rev-vdW-DF2 gives a free-standing 2D crystal of SnGeSb₄Te₈ (space group P2/m, monoclinic) (2 layers thick) an electron affinity of 4.4 eV.